pyrite-type MgSe<sub>2</sub> by r2SCAN => heat of formation -0.99 eV per atom
LaOS in C2/m by r2SCAN => heat of formation -2.84 eV per atom
CdAg<sub>2</sub>Cs<sub>2</sub> in R-3m by r2SCAN => heat of formation -0.04 eV per atom
GaCuTe<sub>2</sub> in C222 by r²SCAN+rVV10 => heat of formation -0.32 eV per atom; vs experiment: GaCuTe2 (I-42d): formation enthalpy = -168.2 kJ/mol, or -0.4358 eV/atom
BaB5C in P4mm by r2SCAN => heat of formation -0.30 eV per atom
AlCuLi<sub>2</sub> in F-43m by r2SCAN => heat of formation -0.17 eV per atom
SnIBr in Pnma by rev-vdW-DF2 => heat of formation -0.67 eV per atom
IrY<sub>5</sub>Te<sub>4</sub> in R-3m by r²SCAN+rVV10 => heat of formation -1.41 eV per atom
NaAgTe in Pnma by r2SCAN => heat of formation -0.66 eV per atom
CuBe2B in Fm-3m by r2SCAN => heat of formation 0.33 eV per atom
TcTa<sub>2</sub>SbS<sub>6</sub> in Amm2 by optB86b-vdW => heat of formation -0.92 eV per atom
K2NiF4-type SnSr<sub>2</sub>O<sub>4</sub> in I4/mmm by r²SCAN+rVV10 => heat of formation -2.71 eV per atom